{"formula": "GaN", "case": "interstitial hydrogen complexed with a substitutional aluminum impurity at the gallium site, total magnetic moment 1 μB for q = 0 and 0 μB for q = -1", "xc": "HSE", "remark": "one charge is never the lowest (negative U); the pair isn't bound at some charges; such values missed their lab check", "emission FWHM at 0 K for hole capture in charge state -1 [eV]": 0.47}
{"formula": "aqueous oxidation of the Si-Ge bond of SiH-Ge at a corner of a ten-atom cage cut from silicon and capped with H, as on a (111) face, with Si elsewhere (a cluster model of SiGe) by peracetic acid", "case": "oxidation by a one-step mechanism, 1 mol dm⁻³ etchant, 3 explicit water molecules added", "xc": "ωB97M-V/SMD//B3LYP-D4", "remark": "this method missed its lab check; the change with temperature is unreliable; ωB97M-V's barriers for Ge and SiGe are far above those from measured etch rates", "activation free energy at 80 °C (largest rise from the reactants or any earlier minimum) [kJ/mol]": 130.8, "log₁₀(k_TST/s⁻¹) per bond (80 °C, [etchant] = 1 M)": -6.5}
{"formula": "Ga2O3 in the amorphous state", "case": "Ga atom (bonded to 4 O; 3.16 Å from the defect) at an O vacancy holding one H (charge -1; as H on metal; the missing O was bonded to 3 Ga; nearest metals Ga at 1.5 Å, Ga at 1.8 Å, Ga at 2.2 Å, Ga at 3.3 Å and Ga at 3.4 Å)", "xc": "r²SCAN", "remark": "not checked against measurements; a learned potential made the glass; metals trap two of the electrons; without the cell's charged background, about 0.2 eV higher per unit of positive charge; with the core hole its sign may differ", "Ga 1s binding energy shift without final-state effects, relative to the Ga average in the defect-free film [eV]": 0.08, "initial-state chemical shift of the Ga 1s XPS binding energy from the same atom's defect-free value [eV]": 0.01}
{"formula": "one Cl atom on free-standing graphene with a six-atom hole (one ring)", "case": "at the landing position", "xc": "r2SCAN+rVV10", "d⊥ from the sheet midplane [angstrom]": 0.01, "q_Bader(Cl) [e]": -0.09, "Cl magnetic moment integrated in the PAW sphere [Bohr magnetons]": 0.01, "smallest separation between the guest chlorine and any carbon atom of the host sheet [angstrom]": 1.73, "largest shift in position of a sheet atom [angstrom]": 0.05, "total spin moment Ms [Bohr magnetons]": 1}
{"formula": "4H-SiC", "sg": "P63mc", "case": "interstitial hydrogen complexed with a substitutional vanadium impurity at the silicon site, 4H polytype, charge -2, spin 1, on the quasi-cubic site of Si, about Cs symmetry, nucleus: Si with 4 C at 1.82 to 1.90 Å, 3.11 Å from the atom with the most spin, mean of 2 alike", "xc": "DD-PBE0 on HSE06 geometries", "remark": "the isotropic part lacks core polarization", "isotropic hyperfine constant a(²⁹Si) [MHz]": -17.9, "axial component b of the ²⁹Si hyperfine tensor (A∥ = a + 2b) [MHz]": -0.95}
{"formula": "Si(110), with one H on each top Si atom", "case": "ordered monolayer of the alkyne C20H38 (Si-H* + R-C≡CH → Si-CH=CHR*, R = octadecyl)", "xc": "rev-vdW-DF2", "remark": "this kind of calculation missed its lab check", "coverage Γ with the lowest energy per adsorbed molecule (3.19 or 4.79) [molecules/nm²]": 3.19}
{"formula": "Pca2₁ Hf0.5Zr0.5O2 with 6.25% Lu on cation sites, compensated by vacancies on 1.56% of O sites", "case": "coherent with the (111) plane of the polar phase at 0% biaxial strain, in its own most stable orientation, one SQS supercell (Hf15Zr15Lu2O63)", "xc": "r2SCAN+rVV10", "effective coordination number of Lu": 6.3, "mean interatomic distance from Lu to its bonded neighbors [angstrom]": 2.217, "effective coordination number of Hf": 6.7, "mean interatomic distance from Hf to its bonded neighbors [angstrom]": 2.131, "effective coordination number of Zr": 6.6, "mean interatomic distance from Zr to its bonded neighbors [angstrom]": 2.142}
{"formula": "hydroxylated wurtzite ZnO(0001) with a bridging OH density of 5.6 × 10¹⁴ cm⁻²", "case": "surface Zn atom (bonded to 4 O, and to O of the adsorbate; 1.1 Å below the adsorbate-free surface's top heavy atom) beside adsorbed atomic O, areal coverage of 0.92 per square nanometer", "xc": "r2SCAN ΔSCF on r2SCAN+rVV10 geometries", "remark": "the slab has an unscreened polarization field; a bond of the surface opens", "final-state contribution to the Zn 2p3/2 core-level shift relative to the substrate peak [eV]": 0.37}
{"formula": "AlN", "case": "substitutional strontium impurity at the aluminum site, total magnetic moment 1 μB for q = 0 and 0 μB for q = -1", "xc": "HISS", "remark": "this method missed its lab check", "E(0/−1) - E_VBM [eV]": 1.75, "E_CBM - E(0/−1) [eV]": 4.87}
{"formula": "MoB", "sg": "I41/amd", "case": "J ⟂ [1-10] within the (110) surface plane, single crystal, Fuchs-Sondheimer-type diffuse surfaces with p = 0", "xc": "r2SCAN + a Boltzmann size-effect model", "remark": "not checked against measurements; its bulk resistivity comes from a calculation that missed its lab check", "thin-film resistivity at 295 K and 5 nm thickness [μΩ·cm]": 30.8, "thin-film resistivity at 295 K and 10 nm thickness [μΩ·cm]": 23.6, "thin-film resistivity at 295 K and 20 nm thickness [μΩ·cm]": 19.8}
{"formula": "gas-phase dissociative electron attachment e⁻ + ScCl2(NEt2) → ScCl2⁻ + NEt2", "xc": "ωB97M-V//ωB97X-D3(BJ)", "remark": "not checked against measurements; unsure, as CCSD(T) disagrees", "thermochemical threshold at 0 K [eV]": 2.24}
{"formula": "perovskite BaZrO3 with 2 Al for Zr and 1 O vacancy in 8 formula units", "case": "lowest arrangement found, stress-free, space group Amm2, pseudocubic axes a ≤ b ≤ c", "xc": "PBEsol on r2SCAN+rVV10 geometries", "remark": "this method missed its lab check; its symmetry isn't settled", "high-frequency dielectric constant along a": 4.72, "relative permittivity at optical frequencies for E ∥ b": 4.72, "high-frequency dielectric constant along c": 4.74}